Y2MgZn3 (P-3m1) was studied in DFT (r2SCAN), where its interband ε2 (3 eV) equals 15 and its interband ε2 (5 eV) equals 4.6.
LaRhPdSb2 (P4/nmm) was studied in DFT (r2SCAN), where its interband ε2 (0.5 eV) equals 44, its interband ε2 (0.75 eV) equals 26, its interband ε2 (1 eV) equals 24, its interband ε2 (1.25 eV) equals 17, its interband ε2 (1.5 eV) equals 14 and its interband ε2 (2 eV) equals 9.9.
Within DFT (r2SCAN), Pd16S7 (I-43m) is found to have an interband ε2 (3 eV) of 9.8 and an interband ε2 (5 eV) of 8.0.
Within DFT (r2SCAN), MgSn2 (No. 70) is found to have an interband ε2 (0.5 eV) of 137, an interband ε2 (0.75 eV) of 103, an interband ε2 (1 eV) of 69, an interband ε2 (1.25 eV) of 54, an interband ε2 (1.5 eV) of 48 and an interband ε2 (2 eV) of 34.